DFT results

When K4H4SeS3 (P1, No. 1) is calculated with HSE06 (remark: doubtful: it includes the strain energy of another functional's geometry), the enthalpy of mixing ΔH_mix from the Cc end members KHSe and KHS is 0.237 meV per atom.